First-principles data

1. monoclinic ZrO2 (P21/c), F in an interstitial position, ground-state configuration in each charge state: DD-r²SCAN (remark: not checked against measurements) relaxation volume (charge -1, Fermi level at the valence band top) 3.5 Å³, relaxation volume (charge -1, Fermi level at the conduction band bottom) 3.2 Å³, slope of the formation energy with tensile biaxial strain in the (001) plane (charge -1, Fermi level at the valence band top) 11 meV/%, slope of the formation energy with tensile strain under uniaxial stress along [100] (charge -1, Fermi level at the valence band top) -14 meV/%
2. 4H-SiC (P63mc), pair made of substitutional O on the C site and a Si vacancy, ground-state configuration in each charge state: r²SCAN (remark: not checked against measurements) relaxation volume (charge 0) -0.7 Å³, slope of the formation energy with tensile biaxial strain in the (001) plane (charge 0) -20 meV/%, slope of the formation energy with tensile strain under uniaxial stress along [100] (charge 0, minimum over orientations) -34 meV/%, slope of the formation energy with tensile strain under uniaxial stress along [100] (charge 0, maximum over orientations) 44 meV/%
3. o-HfO2 (Pca21), pair made of substitutional N on the O site and substitutional Si on the Hf site, ground-state configuration in each charge state: r²SCAN (remark: not checked against measurements) relaxation volume (charge -1, Fermi level at the valence band top) 3.8 Å³, relaxation volume (charge -1, Fermi level at the conduction band bottom) 2.0 Å³, slope of the formation energy with tensile biaxial strain in the (001) plane (charge -1, Fermi level at the valence band top) -105 meV/%, slope of the formation energy with tensile strain under uniaxial stress along [100] (charge -1, Fermi level at the valence band top) -42 meV/%
4. HfSi2 (Cmcm), Si antisite on the Hf site: r²SCAN relaxation volume (216-site supercell) 2.6 Å³, distance from the defect atom to the nearest Si atom 2.46 Å, displacement of the Si defect atom from the center of its site 0.55 Å, Bader charge of the Si defect atom 0.04 e
5. rutile GeO2 (P42/mnm), F on O's site next to a vacancy of Ge, in its lowest form at each charge: r²SCAN (remark: not checked against measurements) relaxation volume (charge -3, Fermi level at the valence band top) 7.8 Å³, relaxation volume (charge -3, Fermi level at the conduction band bottom) -16.9 Å³, slope of the formation energy with tensile biaxial strain in the (001) plane (charge -3, Fermi level at the valence band top) -228 meV/%, slope of the formation energy with tensile strain under uniaxial stress along [100] (charge -3, Fermi level at the valence band top) -60 meV/%
6. wurtzite AlN (P63mc), interstitial Ta, in the lowest form on its migration path: HSE (remark: not checked against measurements) relaxation volume (charge +2, Fermi level at the valence band top) 20.3 Å³, relaxation volume (charge +2, Fermi level at the conduction band bottom) 34.3 Å³
7. ZnGaInO4 (P2/m), Zn antisite on the In site, ordered cation distribution, stable (not metastable) configuration for each charge state: r²SCAN (remark: not checked against measurements) relaxation volume (charge 0) -5.7 Å³
8. β-Ga2O3, pair made of substitutional C on the O site and substitutional N on the O site, ground-state configuration in each charge state: r²SCAN (remark: not checked against measurements) relaxation volume (charge +3, Fermi level at the valence band top) 9.2 Å³, relaxation volume (charge +3, Fermi level at the conduction band bottom) 30.8 Å³, slope of the formation energy with tensile biaxial strain in the (001) plane (charge +3, Fermi level at the valence band top) -52 meV/%, slope of the formation energy with tensile strain under uniaxial stress along [100] (charge +3, Fermi level at the valence band top) 68 meV/%
9. Si, substitutional B, ground-state configuration in each charge state: HSE relaxation volume (charge -1, Fermi level at the valence band top) -18.3 Å³, relaxation volume (charge -1, Fermi level at the conduction band bottom) -15.5 Å³, slope of the formation energy with tensile biaxial strain in the (001) plane (charge -1, Fermi level at the valence band top) 141 meV/%, slope of the formation energy with tensile strain under uniaxial stress along [110] (charge -1, Fermi level at the valence band top) 66 meV/%
10. BN (F-43m), interstitial Zr, in the lowest form on its migration path: r²SCAN (remark: not checked against measurements) relaxation volume (charge +2, Fermi level at the valence band top) 27.5 Å³, relaxation volume (charge +2, Fermi level at the conduction band bottom) 28.6 Å³
11. rhombohedral AlLaO3 (R-3c), pair made of a La vacancy and an O vacancy, ground-state configuration in each charge state: DD-r²SCAN (remark: rough, as the host's stress is far from linear; depends on the cell's size; not checked against measurements) relaxation volume (charge +1, Fermi level at the valence band top) 2.3 Å³, relaxation volume (charge +1, Fermi level at the conduction band bottom) 1.0 Å³, slope of the formation energy with tensile biaxial strain in the (001) plane (charge +1, Fermi level at the valence band top) 64 meV/%, slope of the formation energy with tensile strain under uniaxial stress along [100] (charge +1, Fermi level at the valence band top, minimum over orientations) -13 meV/%, slope of the formation energy with tensile strain under uniaxial stress along [100] (charge +1, Fermi level at the valence band top, maximum over orientations) 43 meV/%
12. low quartz (SiO2), Ag in an interstitial position, ground-state configuration in each charge state: HSE (remark: energies and stresses disagree on it; not checked against measurements) relaxation volume (charge +2, Fermi level at the valence band top) 7.7 Å³, relaxation volume (charge +2, Fermi level at the conduction band bottom) 41.4 Å³